{"formula": "amorphous Ga2O3", "case": "Ga atom (neighbours O at 1.90, 1.90, 1.95, 1.95 and 1.96 Å; nearest metal Ga at 2.97 Å; 3.22 Å from the defect) at interstitial H (charge +1; as a hydroxyl; nearest metals Ga at 2.5 Å, Ga at 2.5 Å, Ga at 2.7 Å, Ga at 2.9 Å and Ga at 3.1 Å)", "xc": "LAK on r2SCAN geometries", "remark": "such values missed their lab check; a learned potential made the glass", "⁷¹Ga C_Q [MHz]": -6.4, "EFG tensor asymmetry": 0.50}